DFT results

Within PBE, an atomically thin sheet of Zr₃Se₂S₄ is found to have an electron affinity of 5.22 eV. Within RPBE, the (100) surface plane of matlockite (PbFCl) in P4/nmm (8.1 Å thin film) is found to have a surface energy of 0.20 J/m². Within PBE+D3, ordered Sn₀.₅Ge₀.₅ (0001) in R3̄m (21.2 Å slab, dangling bonds saturated with H) is found to have a calculated band gap of 0.00 eV. A substitutional gallium impurity at the germanium site (site 3 of 3) in ordered Ge₁.₅Si₁.₅N₄ in Pm (sublattice concentration 1/6) was studied in r²SCAN (remark: doubtful: it includes the strain energy of another functional's geometry), where its substitution energy equals 1.11 eV.